Computed values

Compound; Space group; Method; Theoretical band gap [eV]
AcTe2Tl; Fm-3m; hybrid DFT (HSE06); 1.13